Computed values

When CaMnTi$_{8}$(PO$_{4}$)$_{12}$ (R-3) is calculated with r²SCAN+U, the depth of the other spin channel's band edge below the valence band maximum is 0.12 eV and the absolute difference between majority- and minority-spin CBM energies is 0.02 eV.

When SrIn$_{2}$NpF$_{8}$ (Pmmm) is calculated with r²SCAN+U, the depth of the other spin channel's band edge below the valence band maximum is 0.10 eV and the absolute difference between majority- and minority-spin CBM energies is 0.91 eV.

When LaMgFe$_{2}$O$_{6}$ (P1) is calculated with r²SCAN+U, the depth of the other spin channel's band edge below the valence band maximum is 0.19 eV and the absolute difference between majority- and minority-spin CBM energies is 0.87 eV.

We ran r2SCAN on Ce$_{2}$ThS$_{5}$ (Pnma) and found that its depth of the other spin channel's band edge below the valence band maximum is 1.00 eV and its absolute difference between majority- and minority-spin CBM energies is 0.29 eV.

When Sr2Cr2O7 (P-1) is calculated with r²SCAN+U, the depth of the other spin channel's band edge below the valence band maximum is 2.09 eV and the absolute difference between majority- and minority-spin CBM energies is 0.83 eV.

When Fr3CrF7 (Pbam) is calculated with r²SCAN+U, the depth of the other spin channel's band edge below the valence band maximum is 0.00 eV and the absolute difference between majority- and minority-spin CBM energies is 1.48 eV.

We ran r²SCAN+U on MnSb$_{3}$(PO$_{4}$)$_{6}$ (P1) and found that its depth of the other spin channel's band edge below the valence band maximum is 1.21 eV and its absolute difference between majority- and minority-spin CBM energies is 1.01 eV.

We ran r²SCAN+U+rVV10 on Cs2RbTiBr6 (Pmmn) and found that its depth of the other spin channel's band edge below the valence band maximum is 1.10 eV and its absolute difference between majority- and minority-spin CBM energies is 0.66 eV.

When Li4Cr3Ti5O16 (Cm) is calculated with r²SCAN+U, the depth of the other spin channel's band edge below the valence band maximum is 2.01 eV and the absolute difference between majority- and minority-spin CBM energies is 0.02 eV.

We ran r²SCAN+U on Li2MgMnF6 (R3) and found that its depth of the other spin channel's band edge below the valence band maximum is 2.90 eV and its absolute difference between majority- and minority-spin CBM energies is 0.61 eV.

When Li6Rh2O7 (P-1) is calculated with r2SCAN, the depth of the other spin channel's band edge below the valence band maximum is 0.25 eV and the absolute difference between majority- and minority-spin CBM energies is 1.44 eV.

We ran r²SCAN+U on TlGaUCl$_{6}$ (P-31c) and found that its depth of the other spin channel's band edge below the valence band maximum is 0.59 eV and its absolute difference between majority- and minority-spin CBM energies is 0.91 eV.

We ran r²SCAN+rVV10 on K3Gd3P4S16 (C2/c) and found that its depth of the other spin channel's band edge below the valence band maximum is 0.04 eV and its absolute difference between majority- and minority-spin CBM energies is 0.07 eV.

When EuSnF$_{7}$ (P2$_{1}$/c) is calculated with r2SCAN, the depth of the other spin channel's band edge below the valence band maximum is 1.20 eV and the absolute difference between majority- and minority-spin CBM energies is 3.73 eV.

We ran r²SCAN+U on Tl2Co(H2P2O7)2·2H2O (P-1) and found that its depth of the other spin channel's band edge below the valence band maximum is 0.57 eV and its absolute difference between majority- and minority-spin CBM energies is 0.64 eV.

When Rb2EuCl4 (I4/mmm) is calculated with r²SCAN+rVV10, the depth of the other spin channel's band edge below the valence band maximum is 4.49 eV and the absolute difference between majority- and minority-spin CBM energies is 0.06 eV.

When Cs$_{2}$Ni(SO$_{4}$)$_{2}$·6H$_{2}$O (P2$_{1}$/c) is calculated with r²SCAN+U, the depth of the other spin channel's band edge below the valence band maximum is 0.10 eV and the absolute difference between majority- and minority-spin CBM energies is 0.63 eV.

We ran r²SCAN+U on Rb$_{2}$NaTi$_{3}$F$_{12}$ (P2$_{1}$/m) and found that its depth of the other spin channel's band edge below the valence band maximum is 0.10 eV and its absolute difference between majority- and minority-spin CBM energies is 0.22 eV.

We ran r²SCAN+U on Na$_{4}$MnO$_{4}$ (P-1) and found that its depth of the other spin channel's band edge below the valence band maximum is 1.78 eV and its absolute difference between majority- and minority-spin CBM energies is 1.09 eV.

We ran r2SCAN on spinel CuFeCr$_{4}$S$_{8}$ and found that its depth of the other spin channel's band edge below the valence band maximum is 0.21 eV and its absolute difference between majority- and minority-spin CBM energies is 0.66 eV.

We ran r²SCAN+rVV10 on C$_{20}$H$_{40}$CuN$_{6}$O$_{8}$ (P-1) and found that its depth of the other spin channel's band edge below the valence band maximum is 0.23 eV and its absolute difference between majority- and minority-spin CBM energies is 0.80 eV.

When C$_{22}$H$_{24}$CoN$_{4}$O$_{8}$ (P-1) is calculated with r²SCAN+rVV10, the depth of the other spin channel's band edge below the valence band maximum is 0.47 eV and the absolute difference between majority- and minority-spin CBM energies is 0.78 eV.

We ran r²SCAN+U on FrMn(HSO4)(SO4)·2H2O (P1) and found that its depth of the other spin channel's band edge below the valence band maximum is 1.26 eV and its absolute difference between majority- and minority-spin CBM energies is 0.17 eV.

When CeGdO$_{2}$S (P3m1) is calculated with r2SCAN, the depth of the other spin channel's band edge below the valence band maximum is 2.55 eV and the absolute difference between majority- and minority-spin CBM energies is 0.21 eV.

When Tl$_{2}$Cu$_{3}$NpF$_{12}$ (R-3m) is calculated with r²SCAN+U+rVV10, the depth of the other spin channel's band edge below the valence band maximum is 1.66 eV and the absolute difference between majority- and minority-spin CBM energies is 0.39 eV.

We ran r²SCAN+rVV10 on CsLiPuS$_{3}$ (P2$_{1}$/m) and found that its depth of the other spin channel's band edge below the valence band maximum is 0.56 eV and its absolute difference between majority- and minority-spin CBM energies is 1.25 eV.

We ran r²SCAN+rVV10 on K$_{3}$CmAs$_{2}$S$_{8}$ (C2/c) and found that its depth of the other spin channel's band edge below the valence band maximum is 0.05 eV and its absolute difference between majority- and minority-spin CBM energies is 0.01 eV.

When MnVAsO$_{6}$ (P-31c) is calculated with r²SCAN+U, the depth of the other spin channel's band edge below the valence band maximum is 1.46 eV and the absolute difference between majority- and minority-spin CBM energies is 0.20 eV.

We ran r²SCAN+rVV10 on K$_{4}$(O$_{2}$)Br$_{3}$ (C2/c) and found that its depth of the other spin channel's band edge below the valence band maximum is 0.45 eV and its absolute difference between majority- and minority-spin CBM energies is 2.34 eV.

We ran r²SCAN+U on CoMn$_{2}$(PO$_{4}$)$_{3}$ (P-1) and found that its depth of the other spin channel's band edge below the valence band maximum is 0.03 eV and its absolute difference between majority- and minority-spin CBM energies is 0.02 eV.

We ran r²SCAN+U on CrIrF$_{6}$ (R-3) and found that its depth of the other spin channel's band edge below the valence band maximum is 0.16 eV and its absolute difference between majority- and minority-spin CBM energies is 0.28 eV.

When Mn$_{3}$PdO$_{8}$ (R-3m) is calculated with r²SCAN+U+rVV10, the depth of the other spin channel's band edge below the valence band maximum is 0.37 eV and the absolute difference between majority- and minority-spin CBM energies is 0.00 eV.